Computed values

According to r2SCAN, Cu$_{2}$InAlO$_{4}$ (C2/m) has a mean atomic volume of 11.8 Å³ per atom.

According to PBE, Pb$_{2}$HfZrO$_{6}$ (P4/mmm) (remark: doubtful: it includes the strain energy of another functional's geometry) has a formation energy of -2.60 eV/atom.

At the PBEsol level, Pb$_{2}$ZrTiO$_{6}$ (Pmm2) ((001) plane strained biaxially by +1.6%) shows a mean atomic volume of 13.7 Å³ per atom.

At the PBEsol level, LaCuOSe (P4/nmm) ((110) plane strained biaxially by -0.5%) shows a static relative permittivity of 19.9.

At the PW91 level, NiSb (P6$_{3}$/mmc) (with the lattice vectors of PdSb) shows a N(E) within ~0.2 eV of E$_{F}$ of 0.645 states/eV per atom, an average band velocity magnitude at E$_{F}$ of 5.534 10⁵ m/s and a maximum local spin moment of 0.000 Bohr magnetons.

According to PBE, MnB$_{4}$ (Pnnm) (ferromagnetic configuration) has a length of lattice vector a of 4.612 Å, a unit-cell parameter b of 5.360 Å, a unit cell dimension c of 2.941 Å, a theoretical density of 4.486 g/cm3 and a mean nearest-neighbour distance of 1.777 Å. In the lab, MnB4 (monoclinic) shows a density of 4.45 g/cm³ (theoretical density).

According to mBJ, Al$_{2}$GeSiO$_{7}$ (Cm) has an average electron effective mass of 0.54 m0.

According to PBEsol, spinel HgCr$_{2}$S$_{4}$ (-3% [110] uniaxial strain, lateral dimensions fixed) (remark: doubtful: the k-mesh, or the interpolation on it, may be too coarse) has a magnetic moment per atom of 0.85 Bohr magnetons per atom. Experimentally, unstrained HgCr2S4 (spinel, Fd-3m) has a saturation moment per atom of 0.757 μB (4 K).